Computed values

Q: What does optB88-vdW give for triclinic RbCdYBr$_{3}$Cl$_{3}$ (P1, no. 1) (remark: doubtful: it relaxed to a cell whose proportions differ from the given one's by over 8%)?
A: The conduction-band effective mass is 0.56 m_e.

Task: estimate the r2SCAN+D3(BJ) result for trigonal ordered SnS$_{1.5}$Te$_{0.5}$ (P$\bar{3}$m1, no. 164).
Answer: formation energy -0.45 eV/atom

Task: estimate the r2SCAN0 result for tetragonal Cs$_{2}$TeO$_{4}$ (caesium tellurate) (I4/mmm, no. 139).
Answer: calculated band gap 3.66 eV

Task: estimate the r2SCAN meta-GGA result for orthorhombic Na$_{2}$AgAs (Cmcm, no. 63).
Answer: formation energy -0.47 eV/atom